First-principles data

formula; system; theory; remark; result
breaking of the Ta-O bond in a cluster model of Ta2O5, TaO(OH)2-OTaO(OH)2, on reaction with OH⁻ in the aqueous phase; hydrolysis in 1 M etchant with 4 extra explicit solvent waters; r²SCAN-D4/SMD//B3LYP-D4; "this method missed its lab check; the metal has fewer neighbors than in many solids, so may react far more easily than its film; the metal may hold too few waters; ωB97M-V's barriers on metals are below measured ones; forms with a further bridge, which can be much lower, were left out"; "maximum Gibbs energy rise from the reactants or any minimum to a later transition state at 25 °C 56.3 kJ mol⁻¹; common logarithm of the transition-state theory (TST) rate per bond per second in 1 molar etchant at 25 °C 2.9"
the aqueous cleavage of the Si-N bond of SiF2-NH in the ring SiF2NH(SiH2NH) (a cluster model of silicon nitride) by F⁻; 3 further explicit waters, etchant at 1 mol/L, associative path; DLPNO-CCSD(T)/CBS//B3LYP-D4 plus ωB97M-V/SMD solvation; "this method missed its lab check; ωB97M-V's Si-N barriers are far below those from measured etch rates"; "maximum Gibbs energy rise from the reactants or any minimum to a later transition state at 25 °C 33.8 kJ mol⁻¹; common logarithm of the transition-state theory (TST) rate per bond per second in 1 molar etchant at 25 °C 6.9"
the aqueous cleavage of the Al-As bond of AlCl2(H2O)-AsH2 (a cluster model of AlAs) by H3PO4; 3 further explicit waters, etchant at 1 mol/L, a second alternative to the lowest path found, a path on which the metal first binds the new group; PBE0-D3(BJ)/SMD//B3LYP-D4; "this method missed its lab check; the metal has fewer neighbors than in many solids, so may react far more easily than its film; the metal may hold too few waters; ωB97M-V's barriers on metals are below measured ones"; maximum Gibbs energy rise from the reactants or any minimum to a later transition state at 25 °C 33.2 kJ mol⁻¹
Si–O bond cleavage in Si(OH)3-OSi(OSiH3)3 (a cluster model of SiO2) by H3PO4 in aqueous solution; 3 additional explicit water molecules, 1 M etchant, associative pathway, not the lowest path found; r²SCAN-D4/SMD//B3LYP-D4; this method missed its lab check; maximum Gibbs energy rise from the reactants or any minimum to a later transition state at 25 °C 59.6 kJ mol⁻¹
reaction in which aqueous H2O2 retains its O–O bond while splitting the Ti–N bond of a TiF3-NHTi(OH)3 cluster mimicking an oxidized titanium nitride surface; 3 added explicit waters, c(etchant) = 1 mol/L, via initial addition of the new group to the metal; ωB97M-V/SMD//B3LYP-D4; "this method missed its lab check; the metal has fewer neighbors than in many solids, so may react far more easily than its film; the metal may hold too few waters; ωB97M-V's barriers on metals are below measured ones; forms with a further bridge, which can be much lower, were left out"; "maximum Gibbs energy rise from the reactants or any minimum to a later transition state at 25 °C 31.2 kJ mol⁻¹; common logarithm of the transition-state theory (TST) rate per bond per second in 1 molar etchant at 25 °C 7.3"
Si-C bond breaking by NH2O⁻ in the water-solvated Si(OSiH3)2(OH)-CH3 cluster model of a low-permittivity organosilicate; 3 additional explicit water molecules, 1 M etchant, associative pathway, not the lowest path found; ωB97M-V/C-PCM//B3LYP-D4; this method missed its lab check; maximum Gibbs energy rise from the reactants or any minimum to a later transition state at 25 °C 148.9 kJ mol⁻¹
F⁻-induced Si–Si bond scission in the silicon model cluster Si(SiH3)F2–SiH3 in water; with 6 extra explicit water molecules and 1 M etchant, via an associative route; ωB97M-V/C-PCM//B3LYP-D4; this method missed its lab check; "Gibbs free energy barrier at 25 °C (largest rise from the reactants or any preceding minimum, including off-path minima) 66.6 kJ mol⁻¹; common logarithm of the transition-state theory (TST) rate per bond per second in 1 molar etchant at 25 °C 1.1"
F⁻-induced Si–Ge bond scission in the SiGe model cluster SiH2(GeH3)-GeH3 in water; with 2 extra explicit water molecules and 1 M etchant, via an associative route; LC-ωPBE-D3(BJ)/SMD//B3LYP-D4; "this method missed its lab check; ωB97M-V's barriers for Ge and SiGe are far above those from measured etch rates"; "maximum Gibbs energy rise from the reactants or any minimum to a later transition state at 25 °C 81.7 kJ mol⁻¹; common logarithm of the transition-state theory (TST) rate per bond per second in 1 molar etchant at 25 °C -1.5"
aqueous cleavage of the Si-N bond of Si(SiH3)(NH2)2-NHSiH3 (a cluster model of silicon-rich nitride) by HF with H3O⁺; 3 extra explicit H2O, [preassociated etchant] = 1 M, associative alternative to the lowest-energy path found; ωB97M-V/SMD//B3LYP-D4; "this method missed its lab check; rough, as a constrained structure stands in for a saddle; ωB97M-V's Si-N barriers are far below those from measured etch rates"; maximum Gibbs energy rise from the reactants or any minimum to a later transition state at 25 °C 46.4 kJ mol⁻¹
aqueous cleavage of the Si-H bond of SiH(NH2)2-H (a cluster model of hydrogen-rich nitride or polysilazane) by F⁻; with 3 extra explicit water molecules and 1 M etchant, via an associative route; ωB97M-V/C-PCM//B3LYP-D4; this method missed its lab check; "maximum Gibbs energy rise from the reactants or any minimum to a later transition state at 25 °C 82.9 kJ mol⁻¹; common logarithm of the transition-state theory (TST) rate per bond per second in 1 molar etchant at 25 °C -1.7"
the aqueous cleavage of the Sn-O bond of Sn(CH3)(OH)2-OSn(OH)2CH3 (a cluster model of a tin-oxo resist) by water (helped by NH3); 3 further explicit waters, etchant at 1 mol/L, hydrolysis; PBE0-D3(BJ)/SMD//B3LYP-D4; "this method missed its lab check; the metal has fewer neighbors than in many solids, so may react far more easily than its film; the metal may hold too few waters; ωB97M-V's barriers on metals are below measured ones; forms with a further bridge, which can be much lower, were left out"; "maximum Gibbs energy rise from the reactants or any minimum to a later transition state at 25 °C 38.2 kJ mol⁻¹; common logarithm of the transition-state theory (TST) rate per bond per second in 1 molar etchant at 25 °C 6.1"
aqueous-phase reaction of H3PO4, aided by H3O⁺, with the silicon nitride model compound Si(NHSiH3)F2-NHSiH3 to break the Si–N bond; 3 extra explicit H2O, [preassociated etchant] = 1 M, associative alternative to the lowest-energy path found; ωB97M-V/SMD//B3LYP-D4; "this method missed its lab check; ωB97M-V's Si-N barriers are far below those from measured etch rates"; maximum Gibbs energy rise from the reactants or any minimum to a later transition state at 25 °C 54.9 kJ mol⁻¹
the aqueous cleavage of the Si-Si bond of SiF3-SiH2OH (a cluster model of silicon) by F⁻; 3 further explicit waters, etchant at 1 mol/L, an alternative to the lowest path found, associative path; r²SCAN-D4/SMD//B3LYP-D4; this method missed its lab check; maximum Gibbs energy rise from the reactants or any minimum to a later transition state at 25 °C 92.0 kJ mol⁻¹
the aqueous cleavage of the Si-N bond of SiF3-NHSiH3 (a cluster model of silicon nitride) by HF2⁻ with NH4⁺; 3 further explicit waters, etchant at 1 mol/L, its parts already together, an alternative to the lowest path found, associative path; PBE0-D3(BJ)/SMD//B3LYP-D4; "this method missed its lab check; rough, as a constrained structure stands in for a saddle; the vibrations don't confirm a saddle; ωB97M-V's Si-N barriers are far below those from measured etch rates"; maximum Gibbs energy rise from the reactants or any minimum to a later transition state at 25 °C 32.2 kJ mol⁻¹
aqueous oxidation of the Si-Si bond of Si(SiH3)3-SiH3 (a silicon cluster model) by peracetic acid with HF; 3 additional explicit water molecules, 1 M preassociated etchant, stepwise oxidation; r²SCAN-D4/SMD//B3LYP-D4; this method missed its lab check; "maximum Gibbs energy rise from the reactants or any minimum to a later transition state at 25 °C 97.3 kJ mol⁻¹; log10 of the pseudo-first-order Eyring rate constant per bond in s⁻¹ at 25 °C and 1 mol/L preassociated etchant -4.2"
the aqueous oxidation of the Si-Si bond of Si(SiH3)3-SiH3 (a cluster model of silicon) by H2O2 with HF; 3 further explicit waters, etchant at 1 mol/L, its parts already together, an alternative to the lowest path found, one-step oxidation; r²SCAN-D4/SMD//B3LYP-D4; this method missed its lab check; maximum Gibbs energy rise from the reactants or any minimum to a later transition state at 25 °C 77.4 kJ mol⁻¹